r²SCAN run on ScCo₃B₂ (space group P6/mmm) finished: calculated bandgap = 0.00 eV
r²SCAN run on LiAl₃ (space group P4/mmm) finished: electron-phonon resistivity at 300 K along the direction of highest conductivity = 5.25 μΩ cm, ρ_max/ρ_min over crystal directions = 2.91, phonon-limited resistivity at 77 K from the Ziman formula (r2SCAN) = 0.66 μΩ cm, temperature coefficient of the phonon-limited resistivity at 300 K in r2SCAN = 0.397 % per K, Drude momentum relaxation time at T = 300 K calculated with r²SCAN = 11.3 fs, ħω_p (r²SCAN) = 8.01 eV
r²SCAN+rVV10 run on HfTiCCl₂ (space group P-3m1) finished: α_sol (flat surface) = 53 %, quasi-static Q_LSPR (−ε1/ε2) at 633 nm = 0.00, 633 nm reflectivity = 47 %, reflectivity difference ΔR between polarisations at λ = 633 nm = 14 points
r²SCAN run on CaBr₂Cl₄ (space group P2/m) finished: magnetization M = 0.00 Bohr magnetons per atom
r²SCAN run on Sr₂TaTcO₆ (space group Fm-3m) finished: ΔHf = -2.85 eV per atom
r²SCAN run on Rb₃RhH₆ (space group Fm-3m) finished: density ρ = 3.69 g cm⁻³, E_compound − E_competing phases = -73 meV atom⁻¹, cohesive energy = 2.56 eV per atom
r²SCAN+D4 run on Cd₂SeCl₂ (space group I-4m2) finished: magnetization M = 0.00 Bohr magnetons per atom
r²SCAN+rVV10 run on Sr2Ge2SeS3 (space group P21) finished: calculated minimum direct band gap = 1.85 eV
HSE06 run on calcium orthostannate (Ca₂SnO₄) (space group Pbam) finished: calculated minimum direct band gap = 4.62 eV [lab value: band gap = 5.05 eV]
PBEsol run on ScIr2In (space group P4/mmm) finished: volume = 16.3 Å3/atom
r²SCAN+rVV10 run on α-manganese selenide finished: ΔHf = -0.90 eV per atom [lab value: formation enthalpy = -37 kcal/mol, or -0.802 eV/atom (298 K)]
r²SCAN+rVV10 run on AlO(NO₃) (space group P2₁/m) finished: maximum phonon frequency ω_max at the Gamma point (no NAC) = 1640 1/cm, position of the strongest Raman peak between 120 and 400 cm⁻¹ = 133 1/cm, dS/dΩ of the strongest Raman line within 120–400 cm⁻¹ = 49.5 10⁻⁹ per cm and steradian, total Raman scattering efficiency in the 120–400 cm⁻¹ range (excluding LO modes) = 100.3 10⁻⁹ per cm and steradian, fraction of the full spectrum's integrated Raman intensity due to the strongest line from 120 to 400 cm⁻¹ = 13 %
r²SCAN run on LiCoAl₅ (space group P4/mmm) finished: density ρ = 3.14 g cm⁻³, E_compound − E_competing phases = 24 meV atom⁻¹, cohesive energy = 3.72 eV per atom, electronic density of states at the Fermi level N(EF) = 0.26 per eV per atom
r²SCAN run on NiPt₃S₄ (space group Cmmm) finished: volume = 17.9 Å3/atom
r²SCAN run on SrPbTi2O6 (space group I4mm) finished: volume = 12.3 Å3/atom
r²SCAN run on DySbOSe₂ (space group Pmn2₁) finished: density ρ = 6.64 g cm⁻³, E_compound − E_competing phases = 25 meV atom⁻¹
a constant relaxation time in r²SCAN with spin-orbit coupling run on Hg₃O (space group C2/c), temperature: 600, doping: 20 finished: S (n-type, 10²⁰ cm⁻³, 600 K, constant τ) = -198 μV K⁻¹, thermopower at 600 K for hole doping of 10²⁰ cm⁻³ within the constant scattering time approximation = 209 μV K⁻¹
r²SCAN run on silver niobate (AgNbO₃) (space group C2/m) finished: density ρ = 5.53 g cm⁻³, E_compound − E_competing phases = 20 meV atom⁻¹, cohesive energy = 5.64 eV per atom [lab value: AgNbO3 (phase not stated): density = 6.8 g/cm³ (theoretical (X-ray) density)]
r²SCAN run on Th₃Cd₂C (space group Cmmm) finished: ΔHf = -0.29 eV per atom
r²SCAN+rVV10 run on KBiO₂ (space group C2/c) finished: mean refractive index change per unit pressure = 26.29 10⁻³ per GPa, highest photoelastic stress coefficient = 37.1 per TPa, maximum M2 (longitudinal acoustic mode) = 56.71 10⁻¹⁵ s³/kg, largest Brillouin scattering figure of merit n⁷p²/ρv = 665 10⁻⁹ m² s/kg
an optimally tuned hybrid (PBE-based, with a spin-orbit correction) run on PbLaAlS₄ (space group P2₁) finished: offset of the lowest direct gap above the band gap, calculated with the optimally tuned hybrid = 0.08 eV
phonons at Γ and the response to a field (r²SCAN+rVV10) run on lithium hexachloroniobate (LiNbCl₆) (space group R-3), temperature: 300, bands: hse06, carriers: holes, doping: 19 finished: εs (AMSET input) = 14.9, effective PO phonon energy ħω_PO = 36 meV
r²SCAN+rVV10 run on potassium hexabromopalladate(IV) (K₂PdBr₆) (space group R-3) finished: volume = 29.3 Å3/atom
r²SCAN run on YZrS2 (space group P63/mmc) finished: calculated bandgap = 0.00 eV
r²SCAN run on Hf₁₀In₃Sb₃ (space group P-62m) finished: current spin polarization (I_maj − I_min)/(I_maj + I_min) = 0.0 %, minimum plasma energy ħω_p over all directions = 1.89 eV, largest principal value of the plasma frequency tensor = 3.06 eV, ρλ product = 31.5 10⁻¹⁶ Ω m², ρ0λ along the optimal transport axis = 19.6 10⁻¹⁶ Ω m², highest ρλ among the transport axes = 45.1 10⁻¹⁶ Ω m²
r²SCAN with independent particles and HSE06's gap, at long wavelengths run on ZnHfN₂ (space group P3m1), gap: HSE06, wavelength: 589, thickness: 500 finished: independent-particle refractive index in the long-wavelength limit = 2.61, independent-particle birefringence Δn in the long-wavelength limit = 0.159
PBEsol run on CaTl₂Pb (space group P4/mmm), wavelength: 532, thickness: 10 finished: minimum ħω_p over polarizations = 7.32 eV, Ep,mid/Ep,max of the three principal plasma energies = 1, 532 nm reflectivity = 80 %, quasi-static Q_LSPR (−ε1/ε2) at 532 nm = 1.80, perceptual lightness L* = 92, a* (+ red, − green) = -1
a constant relaxation time in PBEsol with spin-orbit coupling run on α-gallium germanium telluride, temperature: 600, doping: 20 finished: S (n-type, 10²⁰ cm⁻³, 600 K, constant τ) = -157 μV K⁻¹, thermopower at 600 K for hole doping of 10²⁰ cm⁻³ within the constant scattering time approximation = 95 μV K⁻¹
r²SCAN run on LuCo2B2 (space group I4/mmm) finished: magnetization M = 0.00 Bohr magnetons per atom
r²SCAN, from the optical spectrum run on Ca₃PdGa₅ (space group P-62m) finished: Drude plasma frequency = 5.21 eV
r²SCAN+rVV10 run on Na₂ZnBr₄ (space group I-42m) finished: εs = 4.8
optB86b-vdW run on germanium arsenide (GeAs) (space group R3m) finished: volume = 24.2 Å3/atom